According to r2SCAN with HSE06 band edges, the boron interstitial (B_{i}) in Si (growth conditions chosen to minimise the dopant's formation energy, B chemical potential -0.06 eV referenced to the element) (remark: a lower state may be missing; not checked against measurements) has a formation energy at the VBM for charge state 0 of 3.92 eV and a formation energy at the VBM for charge state -1 of 4.87 eV.
At the r2SCAN+rVV10 with HSE06 band edges level, the molybdenum interstitial (Mo_{i}) in romarchite (SnO) (growth conditions chosen to minimise the dopant's formation energy, Mo chemical potential -0.61 eV referenced to the element) (remark: an unsure finite-size correction; a lower state may be missing; not checked against measurements) shows a formation energy at the VBM for charge state +1 of 4.31 eV, a formation energy at the VBM for charge state 0 of 4.54 eV, a formation energy at the VBM for charge state -1 of 5.13 eV and a defect formation energy at mid-gap of 4.45 eV.
At the r2SCAN with HSE06 band edges level, interstitial Co in monoclinic HfO2 [P21/c] (in the growth that favours it most, with chemical potentials relative to the elements of 0 eV for Co) (remark: a lower state may be missing; not checked against measurements) shows a formation energy at the VBM for charge state +2 of -3.45 eV, a formation energy at the VBM for charge state +1 of -0.46 eV, a formation energy at the VBM for charge state 0 of 3.73 eV, a formation energy at the VBM for charge state -1 of 8.32 eV and a defect formation energy at mid-gap of 2.23 eV.
According to r2SCAN with HSE06 band edges, the oxygen interstitial (O_{i}) in β-Si3N4 [P63/m] (growth conditions chosen to minimise the dopant's formation energy, O chemical potential -3.86 eV referenced to the element) (remark: a lower state may be missing; not checked against measurements) has a formation energy at the VBM for charge state +2 of 5.57 eV, a formation energy at the VBM for charge state +1 of 5.44 eV, a formation energy at the VBM for charge state 0 of 5.55 eV, a formation energy at the VBM for charge state -1 of 7.93 eV, a formation energy at the VBM for charge state -2 of 10.65 eV and a defect formation energy at mid-gap of 4.89 eV.
According to r2SCAN+rVV10 with HSE06 band edges, substitutional ruthenium on the tungsten site (Ru_{W}) in 2H-WS2 [P63/mmc] (growth conditions chosen to minimise the dopant's formation energy, chemical potentials of 0 eV (Ru) and -0.53 eV (W) referenced to the elements) (remark: not checked against measurements) has a formation energy at the VBM for charge state +2 of 1.94 eV, a formation energy at the VBM for charge state +1 of 1.90 eV, a formation energy at the VBM for charge state 0 of 2.40 eV and a defect formation energy at mid-gap of 2.40 eV.
According to r2SCAN with HSE06 band edges, substitutional boron on the germanium site (B_{Ge}) in α-quartz GeO2 (growth conditions chosen to minimise the dopant's formation energy, chemical potentials of -4.7 eV (B) and -3.08 eV (Ge) referenced to the elements) (remark: not checked against measurements) has a formation energy at the VBM for charge state +1 of 1.91 eV, a formation energy at the VBM for charge state -1 of 4.60 eV and a defect formation energy at mid-gap of 1.86 eV.
According to r2SCAN with HSE06 band edges, Cd on Al's site in wurtzite AlN [P63mc] (in the growth that favours it most, with chemical potentials relative to the elements of 0 eV for Cd and -2.23 eV for Al) (remark: not converged with the cell's size; not checked against measurements) has a formation energy at the VBM for charge state -1 of 5.50 eV and a defect formation energy at mid-gap of 2.70 eV.
At the r2SCAN with HSE06 band edges + a polaron self-interaction correction level, substitutional niobium on the tin site (Nb_{Sn}) in cassiterite (SnO2) (growth conditions chosen to minimise the dopant's formation energy, chemical potentials of -3.22 eV (Nb) and 0 eV (Sn) referenced to the elements) (remark: not checked against measurements) shows a formation energy at the VBM for charge state 0 of 0.09 eV.
According to r2SCAN with HSE06 band edges, interstitial Pt in monoclinic ZrO2 [P21/c] (in the growth that favours it most, with chemical potentials relative to the elements of 0 eV for Pt) (remark: a lower state may be missing; an unsure finite-size correction; not checked against measurements) has a formation energy at the VBM for charge state +3 of -2.46 eV.
At the hybrid DFT (HSE06) level, the aluminum interstitial (Al_{i}) in hafnon (HfSiO4) (chemical potentials referenced to the elemental phases) (remark: a lower state may be missing; the guest may have taken a host atom's site; not checked against measurements) shows a formation energy at the VBM for charge state -1 of 11.31 eV and a formation energy at the VBM for charge state -3 of 24.51 eV.
According to r2SCAN with HSE06 band edges, substitutional antimony on the silicon site (Sb_{Si}) in 4H-SiC (Wyckoff 2b site with 4 C neighbours, mean distance 1.89 Å, under the most favourable growth conditions, Δμ_Sb = 0 eV and Δμ_Si = -0.59 eV relative to the elemental phases) (remark: not checked against measurements) has a formation energy at the VBM for charge state +1 of 1.48 eV and a defect formation energy at mid-gap of 3.05 eV.
At the r2SCAN with HSE06 band edges level, the magnesium interstitial (Mg_{i}) in cubic diamond (C) (growth conditions chosen to minimise the dopant's formation energy, Mg chemical potential -0.03 eV referenced to the element) (remark: a lower state may be missing; not checked against measurements) shows a formation energy at the VBM for charge state +1 of 14.96 eV, a formation energy at the VBM for charge state 0 of 18.06 eV and a defect formation energy at mid-gap of 17.61 eV.
At the r2SCAN with HSE06 band edges level, substitutional gallium on the boron site (Ga_{B}) in cubic BAs (growth conditions chosen to minimise the dopant's formation energy, chemical potentials of -0.9 eV (Ga) and -0.24 eV (B) referenced to the elements) (remark: not checked against measurements) shows a formation energy at the VBM for charge state 0 of 1.67 eV and a defect formation energy at mid-gap of 1.67 eV.
According to r2SCAN with HSE06 band edges + a hydrogenic model with r2SCAN's band mass, the silicon interstitial (Si_{i}) in anatase (TiO2) (growth conditions chosen to minimise the dopant's formation energy, Si chemical potential -1.08 eV referenced to the element) (remark: a lower state may be missing; not checked against measurements) has a formation energy at the VBM for charge state +3 of -9.90 eV, a formation energy at the VBM for charge state +2 of -6.31 eV, a formation energy at the VBM for charge state +1 of -2.69 eV and a formation energy at the VBM for charge state 0 of 0.94 eV.
At the r2SCAN+rVV10 with HSE06 band edges level, the ruthenium interstitial (Ru_{i}) in monoclinic As2Te3 (growth conditions chosen to minimise the dopant's formation energy, Ru chemical potential -1.46 eV referenced to the element) (remark: a lower state may be missing; not checked against measurements) shows a formation energy at the VBM for charge state +4 of 1.81 eV, a formation energy at the VBM for charge state +2 of 1.38 eV, a formation energy at the VBM for charge state +1 of 1.92 eV, a formation energy at the VBM for charge state 0 of 2.17 eV and a defect formation energy at mid-gap of 2.14 eV.
At the r2SCAN with HSE06 band edges level, substitutional tungsten on the titanium site (W_{Ti}) in tausonite (SrTiO3) (growth conditions chosen to minimise the dopant's formation energy, chemical potentials of 0 eV (W) and -3.6 eV (Ti) referenced to the elements) (remark: not checked against measurements) shows a formation energy at the VBM for charge state +2 of -6.01 eV and a defect formation energy at mid-gap of -2.68 eV.